First-principles data

Within hybrid DFT (HSE06), Nb₂AlW₁₂ (space group I4/m) ([110], [001] shear strain component = +1.5%) is found to have a theoretical band gap of 0.00 eV.
Within rVV10, Fe3CoPd2 (space group C2/m) is found to have a net moment of 1.71 μB per atom.
zinc metagermanate ilmenite ([0001], [1-100] shear strain component = +2.25%) was studied in DFT-LDA, where its mean electron mass equals 0.24 electron masses.
Within hybrid DFT (HSE06), CdPb₃S₃Se (space group R3m) (constrained to the MgPb₃S₃Se lattice) is found to have a theoretical smallest direct gap of 1.124 eV.
Within DFT (PBEsol), CoNi₂ (space group Cmcm) is found to have a bulk modulus of 234 GPa.
Al₄SbAs₃ (space group Amm2) was studied in GFN1-xTB (tight binding) (remark: without LO-TO splitting), where its top optical phonon equals 369 cm⁻¹.
Within HSE06+D3, InSb₃S₂Te₄ (space group Pm) is found to have a lattice constant a of 7.196 Å, a lattice constant b of 4.119 Å, a lattice constant c of 10.44 Å, a density of 5.797 g/cm³, a mean distance to the nearest neighbour of 2.736 Å and a β of the conventional cell of 102.4 °.
Within DFT (PBEsol), La₃InN₂ (space group P6₃/mmc) is found to have a volume of 22.5 Å³ per atom.
Within WC, Hf₃VFe₄ (space group P4/mmm) is found to have a volume of 14.2 Å³ per atom.
Within DFT (r2SCAN), TaV5Nb (space group P-1) (at 10 GPa) is found to have a volume of 14.0 Å³ per atom.
AgInSeTe (space group R3m) (+2.4% biaxial strain in the (0001) plane, other dimensions held) was studied in LAK (remark: doubtful), where its mean Fermi velocity equals 3.143 10⁵ m/s.
Mo₂Ag₃Co₃ (space group Amm2) was studied in TM (remark: doubtful: it includes the strain energy of another functional's geometry), where its energy of formation equals 0.54 eV per atom.
TiPtS₃Se (space group Pm) was studied in rev-vdW-DF2, where its bulk modulus equals 42 GPa.
Within hybrid DFT (HSE06), SnPAs₂ (space group R3m) is found to have a density of states within about 0.2 eV of the Fermi level of 0.302 states/eV per atom and a mean Fermi velocity of 6.809 10⁵ m/s.
LaCu6As2 (space group P4/mmm) was studied in SevenNet-0 (machine-learned potential), where its volume equals 15.8 Å³ per atom.
Within DFT (r2SCAN), C6H8N8Se8 (space group C2/m) (at 3 GPa) is found to have a density of states within about 0.4 eV of the Fermi level of 0.129 states/eV per atom.
Within DFT (r2SCAN), stannite Cu2HgSnSe4 (space group I-42m) (+2.4% biaxial strain in the (001) plane) is found to have a strain normal to the (001) plane of -3.304 %.
CrB-type NbB (space group Cmcm) was studied in DFT-LDA, where its reflectance at 589 nm equals 52.56 %, its refractive index at 589 nm equals 3.205, its extinction coefficient at 589 nm equals 3.057, its refractive index at 193 nm equals 1.919 and its extinction coefficient at 193 nm equals 2.506.
Within DFT (r2SCAN), Au2AgSn4 (space group R-3m) (at 6 GPa) is found to have a theoretical band gap of 0.00 eV.
Within hybrid DFT (HSE06), MgCu₂SiTe₃S (space group Pc) is found to have a theoretical smallest direct gap of 1.744 eV and a median energy of the optical transitions of 5.168 eV.
Ga₃Al₂As₄Sb (space group Cm) was studied in DFT (r2SCAN), where its volume equals 24.0 Å³ per atom.
Within DFT (r2SCAN), TiCuGa₂ (space group Cmcm) (constrained to the ScCuGa₂ lattice) is found to have a mean distance to the nearest neighbour of 2.564 Å and a mean distance from the Ti site to its 17 nearest neighbours of 3.099 Å.
Within hybrid DFT (HSE06), LaAl₄ScO₉ (space group Cm) is found to have a theoretical smallest direct gap of 3.544 eV.
Within DFT (r2SCAN), CrCo₂Ge (space group P4/mmm) (P = 4 GPa) is found to have a density of states within about 0.2 eV of the Fermi level of 0.390 states/eV per atom, a mean Fermi velocity of 3.109 10⁵ m/s, a spin polarisation near the Fermi level of 91.75 % and a largest spin moment on one atom of 2.150 μB.